Calculated properties

r2SCAN+rVV10 predicts that Pm-3m SrTiO3(100), distorted by relaxation, on Pnma SrRuO3(010) (remark: this method missed its lab check) has an out-of-plane electronic dielectric constant of the film of 5.64.

r2SCAN+rVV10 gives bcc Cr(110) on ferroelectric orthorhombic HfO2(110) a minimum interfacial distance of 2.02 Å and an interfacial dipole of 2.17 eV.

r²SCAN predicts that TaIr3 on ZnTe(001) has an interfacial energy γ of 1.25 J/m^2.

r2SCAN+rVV10 predicts that rhombohedral Bi(0001) on cubic SnTe(111) has a minimum interfacial distance of 3.30 Å and an interfacial dipole of -0.06 eV.

HSE06 with spin–orbit coupling gives the AlAs/Al0.375Ga0.625As interface, pseudomorphic on Al0.9375Ga0.0625As(001) a CBO (Al0.375Ga0.625As − AlAs) of 0.172 eV, a VBO (AlAs − Al0.375Ga0.625As) of -0.378 eV, a calculated band gap E_g of AlAs of 1.992 eV and a calculated band gap E_g of Al0.375Ga0.625As of 1.786 eV.

r2SCAN+rVV10 predicts that hexagonal Ti(0001) on rhombohedral YOF(0001) (remark: this method failed a lab check: work of separation) has a separation work of 0.92 J/m^2.

r2SCAN+rVV10 gives stannite Cu2CdGeTe4(110) on cuprite Cu2O(110) a minimum interfacial distance of 1.94 Å.

r2SCAN with HSE06 band edges predicts that an YB12/ZnO(0001) Schottky junction (remark: this method failed its lab check) has an E_c − E_F at the interface of 0.56 eV and an E_F − E_v at the interface of 1.94 eV.

r2SCAN+rVV10 with HSE06 band edges predicts that monoclinic AlGa3N4(010) [wurtzite (11-20)] on trigonal CaSb2O6(10-12) has a VBO (AlGa3N4 − CaSb2O6) of 2.97 eV and a CBO (AlGa3N4 − CaSb2O6) of 1.90 eV.

r²SCAN gives Co in contact with amorphous HfO2 (remark: a learned potential made the glass) a work function of the metal surface exposed by separating the interface of 4.314 eV and an unrelaxed work of separation of 2.122 J/m^2.

r2SCAN+rVV10 with HSE06 band edges gives cubic Ag3PO4(110) on tetragonal InGaAs2(100) [zincblende (110)] a VBO (Ag3PO4 − InGaAs2) of -0.75 eV and a CBO (Ag3PO4 − InGaAs2) of 0.46 eV.

r²SCAN gives a NiSi2/Si(110) Schottky junction, with Bi segregated at the interface an interfacial energy γ of 1.20 J/m^2.

r2SCAN with HSE06 band edges predicts that a Ti2N/InGaAs2(001) Schottky junction (remark: this method failed its lab check) has an E_c − E_F at the interface of 0.09 eV and an E_F − E_v at the interface of 0.43 eV.

r2SCAN+rVV10 predicts that Cu(001) on TaSi2(10−11) (C40 structure) has an ideal work of separation (W_sep) of 3.43 J/m^2, an adhesion work (no more than twice the surface energy of the metal) of 3.43 J/m^2, a wetting angle θ of 46 degrees and an interfacial distance of 1.34 Å.

r2SCAN+rVV10 predicts that Au(001) on zinc blende-type BN(110) (remark: this method failed its lab check) has an ideal work of separation (W_sep) of 0.66 J/m^2, an adhesion work (no more than twice the surface energy of the metal) of 0.66 J/m^2 and a wetting angle θ of 122 degrees. Experiment gives Au on BN (cubic) a work of adhesion of 0.189 J/m² (polycrystal, liquid metal, high pressure high temperature contact, from solidified droplets, wetting angle).

r2SCAN with HSE06 band edges gives a Ti2Pd3/ZnO(0001) Schottky junction (remark: this method failed its lab check) an E_c − E_F at the interface of -0.32 eV and an E_F − E_v at the interface of 2.82 eV.

r2SCAN+rVV10 gives bilayer antimony an interfacial work of separation of 0.349 J/m^2, a tangential stiffness of 79.0 GPa/nm and a vertical distance between the layers' facing surface atoms of 2.434 Å.

r2SCAN+rVV10 predicts that fcc Au(111) on rhombohedral GeTe(11-20) (remark: this method failed a lab check: work of separation) has a separation work of 1.10 J/m^2.

r²SCAN gives a HfSi/Si(001) Schottky junction, with C segregated at the interface an interfacial energy γ of 1.72 J/m^2.

r2SCAN+rVV10 with HSE06 band edges gives K(110) on LaGaO3(120) an E_c − E_F at the interface of 1.71 eV.

r2SCAN+rVV10 gives AlB2-type ThNi2(10-10) on cubic Ca3SnO(110) (remark: this method failed a lab check: work of separation) a separation work of 1.99 J/m^2.

HSE06 with spin–orbit coupling gives Zn0.0625Cd0.5625Mg0.375Te/Zn0.3125Cd0.6875Te on CdTe(001) a CBO (Zn0.3125Cd0.6875Te − Zn0.0625Cd0.5625Mg0.375Te) of -0.237 eV, a VBO (Zn0.0625Cd0.5625Mg0.375Te − Zn0.3125Cd0.6875Te) of -0.296 eV, a calculated band gap E_g of Zn0.0625Cd0.5625Mg0.375Te of 1.820 eV and a calculated band gap E_g of Zn0.3125Cd0.6875Te of 1.288 eV.

r2SCAN+rVV10 predicts that Fm-3m Ag(110) on Ia-3 Lu2O3(110) (remark: this method failed a lab check: work of separation) has a separation work of 1.04 J/m^2.

r2SCAN with hybrid band edges gives an amorphous Si0.7Zr0.3O2/GaN gate stack (remark: a learned potential made the glass; this method failed a lab check: barrier for electrons) a conduction band discontinuity (Si0.7Zr0.3O2 minus GaN) of 3.168 eV.

r2SCAN+rVV10 with HSE06 band edges predicts that Pnma CaSnO3(100) on P-4m2 CdZnTe2(100) [zincblende (110)] has a VBO (CaSnO3 − CdZnTe2) of -2.32 eV and a CBO (CaSnO3 − CdZnTe2) of 0.36 eV.

r2SCAN+rVV10 gives Nb(110) on MoO3(100) an interfacial distance of 1.09 Å.

r2SCAN+rVV10 with HSE06 band edges predicts that P4/mmm Sr2Nb5O9(001) on R-3m LiCoO2(10-14) (remark: this method failed a lab check: a barrier's change between two metals on one substrate) has an E_c − E_F at the interface of 1.09 eV and an E_F − E_v at the interface of 3.16 eV.

r2SCAN+rVV10 gives tetragonal InGaP2(100) [zincblende (110)] on tetragonal ZnSiAs2(110) a separation work of 1.87 J/m^2, a minimum distance across the interface of 2.27 Å and an interfacial dipole of 0.11 eV.

r2SCAN+rVV10 gives two-layer VAgP2Se6 a normal stiffness K_n of 48.1 GPa/nm, a tangential stiffness of 11.9 GPa/nm and a vertical distance between the layers' facing surface atoms of 3.209 Å.

a dielectric-dependent hybrid with spin–orbit coupling gives the KNbO3/La0.5Bi0.5GaO3 interface, pseudomorphic on La0.5Bi0.5GaO3(001) (remark: this method failed a lab check: barrier for electrons) a CBO (La0.5Bi0.5GaO3 − KNbO3) of 1.738 eV.

r2SCAN+rVV10 predicts that Os(0001) on C-ended WC(0001) (tungsten carbide structure) has an ideal work of separation (W_sep) of 6.42 J/m^2, an adhesion work (no more than twice the surface energy of the metal) of 6.42 J/m^2, a wetting angle θ of 40 degrees and an interfacial distance of 1.46 Å.

r2SCAN+rVV10 predicts that tetragonal YB4(100) on hexagonal CaAgAs(0001) has a minimum interfacial distance of 2.10 Å and an interfacial dipole of 1.64 eV.